Simulation summary

- bcc Mo(110) with one adsorbed Ti atom per cell, 112 Å² surface cell: r2SCAN meta-GGA mean interatomic distance of bonded Mo–Ti pairs linking added atoms and substrate 2.67 Å
- NH3* + I* → NH2* + HI* step on the (0001) surface of Ru: rev-vdW-DF2 (remark: this method missed its lab check; only an estimate, as no saddle converged; the top lies below the separated reactants or products) activation energy relative to the separately adsorbed reactants 2.16 eV
- initial complex of Pt(CH3)2(CO)2 with AlCl3 on the gas-phase ligand-exchange pathway to Pt(CH3)Cl(CO)2 + Al(CH3)Cl2, in the singlet electronic state: r²SCAN-D4//ωB97X-D3(BJ) (remark: not checked against measurements) H − H(separated reactants) at 298 K -66.3 kJ/mol
- baddeleyite-type HfO2, iron interstitial, charge +1, spin 3/2, about Ci symmetry, nucleus: O with 4 Hf at 2.17 to 2.27 Å, 2.61 Å from the atom with the most spin, mean of 2 alike: HSE06 hybrid DFT p-orbital spin population in the atom's PAW sphere 0.015 electrons
- WSi2 (space group I4/mmm), C11b structure, in compression along [001], other stresses relaxed: r2SCAN meta-GGA σ_true (compression positive) at compressive strain ε = 0.8% 4.56 GPa, σ_true (compression positive) at compressive strain ε = 2% 12.0 GPa, σ_true (compression positive) at compressive strain ε = 4% 26.1 GPa, σ_true (compression positive) at compressive strain ε = 6% 42.5 GPa, σ_true (compression positive) at compressive strain ε = 8% 61.4 GPa, σ_true (compression positive) at compressive strain ε = 10% 83.1 GPa
- isolated Kr⁰–Bi⁰ atom pair, energetically lowest electronic state obtained: scalar-relativistic r²SCAN HOMO level at 0.35 Å separation -4.47 eV, HOMO level at 0.4 Å separation -3.15 eV, HOMO level at 0.45 Å separation -2.58 eV, HOMO level at 0.5 Å separation -3.36 eV, HOMO level at 0.6 Å separation -3.07 eV, HOMO level at 0.7 Å separation -3.01 eV
- Si4O5N2 in the amorphous state, reaction Si-N + HF → Si-F + H-N of one molecule with one Si-N bond, at one 1.73 Å bond picked as typical, with the attacked Si bonded to 2 O and 2 N, and the leaving N to 3 Si at angles of 107° and 129° to the bond, with the molecule beside it, before it reacts: r²SCAN+rVV10 (remark: a learned potential made the glass) Bader effective charge of the Si being attacked 3.18 e, partial charge (Bader) on the leaving N -2.31 e, net Bader charge on the reacting molecule's F -0.78 e, q_Bader(transferred H) 0.74 e
- reaction Al(N(CH3)2)2(Me-amd)* → Al(N(CH3)2)2* + Me-amd* on Al-terminated θ-CuAl2(001), Me-amd: N,N'-dimethylacetamidinate: harmonic transition-state theory on RPBE//rev-vdW-DF2 decadic logarithm of the forward rate coefficient in s⁻¹ at 200 °C 13.0, decadic logarithm of the forward rate coefficient in s⁻¹ at 300 °C 13.1, decadic logarithm of the forward rate coefficient in s⁻¹ at 400 °C 13.1, log10(k_rev/s⁻¹) at 300 °C, per site at unit coverages 2.5, log10 of the reactive sticking coefficient at 300 °C -10.8